First-principles data

Within DFT-PBE, Y2Ga2AlN5 (space group I4mm) is found to have a mean electron effective mass of 0.24 electron masses.

Within DFT-PBEsol, Ni2TiO4 (nickel orthotitanate) (space group Fd-3m) (at 10 GPa) is found to have a net magnetic moment of 0.57 μB per atom.

Within DFT-r2SCAN, Cu2PbSnSe5 (space group P3m1) is found to have a density of states within about 0.2 eV of the Fermi level of 0.625 states/eV per atom.

ZnSnO2 (space group P4/nmm) was studied in PBE0 (remark: doubtful: the step to a band edge, which was taken from another method's bands, may not hold here), where its calculated smallest direct gap equals 2.906 eV.

Ga3AlB2N6 (space group Cm) was studied in PBEsol+D3(BJ) (remark: doubtful: it includes the strain energy of another functional's geometry), where its formation energy equals -0.31 eV per atom.

Within r2SCAN+rVV10, Pb2SnTiO6 (space group P4/mmm) is found to have a volume of 12.7 Å³ per atom.

V3Ge (space group Pm-3n) (fixed V3Sn cell) was studied in DFT-r2SCAN, where its density of states within about 0.2 eV of the Fermi level equals 1.328 states/eV per atom.

Ge2SiN4 (space group Cc) (+1.5% biaxial strain in the (001) plane) was studied in DFT-PBEsol, where its lattice constant a equals 6.829 Å, its lattice constant b equals 9.590 Å, its lattice constant c equals 5.780 Å, its density equals 4.980 g/cm³, its mean distance to the nearest neighbour equals 1.790 Å and its shortest distance from N to its first shell of neighbours equals 1.756 Å.

Within DFT-PBE, vacancy-ordered double perovskite cesium hexachlorotitanate ([110], [001] shear strain component = +1.5%) is found to have an energy relative to the unstrained cell of 0.115 meV/atom and a shear stress of 0.077 GPa.

Sr2TiTaO6 (space group P4/mmm) ([110], [001] shear strain component = +3%) was studied in DFT-PBEsol, where its calculated band gap equals 0.00 eV.

NaLaNi4Si2 (space group P-6m2) was studied in DFT (LDA), where its density of states within about 0.2 eV of the Fermi level equals 0.685 states/eV per atom.

Within mBJ, MgZnO2 (space group P3m1) (P3m1 order with 17% unlike pairs) is found to have a calculated band gap of 3.19 eV. As measured, Mg0.5Zn0.5O (alloy) has a band gap of 4.5 eV (film).